First-principles data

PBEsol gives orthorhombic Ti$_{5}$TaCo$_{6}$ in Cmmm a computed energy gap of 0.0 eV.
r2SCAN+D3(BJ) gives a (101)-oriented surface of tetragonal Sn$_{4}$SbAs$_{2}$ in I$\bar{4}$2m (slab thickness = 10.5 Å) a computed energy gap of 0.0 eV.